DFT results

With TASK, we obtain for silicon incorporated on the arsenic sublattice (next to 1 Al and 3 Ga) in Ga3Al2PAs4 in Cm, monoclinic (1 in every 12 substituted) a calculated largest eigenvalue gap in the neighborhood of the Fermi level of 2.004 eV and a calculated HOMO-LUMO energy gap ΔE_HL of 0.000 eV.
Calculations on a neutral arsenic-site vacancy (site 7 of 7) in Ga3Al5PAs7 in Pm, monoclinic (32-atom cell, μ_i = μ_i(pure element)) with PBEsol+D3(BJ) (remark: doubtful: it includes the strain energy of another functional's geometry) yield a formation enthalpy of 3.74 eV.
Calculations on a neutral selenium-on-platinum antisite defect in TiPtS2Se2 in Pm, monoclinic (24-atom cell, μ_i = μ_i(pure element)) with DFT (LDA) (remark: doubtful: it includes the strain energy of another functional's geometry) yield a formation enthalpy of 1.70 eV.
Calculations on Nb2Cr3C2 in C2/m, monoclinic with DFT (LDA) yield a DOS within ~0.4 eV of E_F of 0.661 states/eV per atom.